Q: What does r2SCAN give for InGa3SbAs3 (space group Pm)?
A: The average distance from the Sb site to its 2 nearest neighbors is 2.602 angstrom.